Q: What does HSE06 give for AgAcTl$_2$Te$_3$ (R3m)?
A: The computed energy gap is 1.42 eV.